DFT results

inward diffusion of O at the Si-terminated CoSi2(111) surface, 2.0 O atoms/nm², from its most stable site up to 2.58 Å deep to that 2.58 to 5.16 Å deep / rev-vdW-DF2 (remark: not checked against measurements; the thin clean slab is slightly more stable with its upper planes slid) / Ea (overall, without ZPE) 0.73 eV / change in the energy barrier on including zero-point energy -0.03 eV / rate prefactor ν at 300 °C 5.9e+12 s⁻¹
outward diffusion of N at the Al-terminated Al3Ta(110) surface, 1.4 N atoms/nm², from its most stable site up to 2.15 Å deep to that on the surface / rev-vdW-DF2 (remark: not checked against measurements; a lower route may have been missed) / Ea (overall, without ZPE) 0.81 eV / change in the energy barrier on including zero-point energy 0 eV / rate prefactor ν at 300 °C 4.3e+12 s⁻¹
β-Ga₂O₃(010) slab with a fluorinated surface holding 11.6 F per nm², ligand transfer F* + AlCl(CH3)2 → Cl* + AlF(CH3)2, which hands Cl to a top Ga atom (originally bonded to 3 F and 2 O; already with 2 Cl in place of as many F), 1.37 nm² slab cell / rev-vdW-DF2//r2SCAN+rVV10 (remark: r2SCAN+rVV10 missed its lab check on barriers; a higher saddle may lie on the way; other bonds change too; the ligand ends on another atom; the surface is metastable, as it has a lower form) / overall energy barrier, desorption included (largest energy rise from any state to any later state) 1.31 eV
S migration at Ir(111) (toward the bulk), sulfur coverage 1.7 nm⁻², from the most favorable site on the surface to the most favorable one at most 2.15 Å beneath it / BEEF-vdW on rescaled rev-vdW-DF2 geometries (remark: not checked against measurements) / Ea (overall, without ZPE) 4.07 eV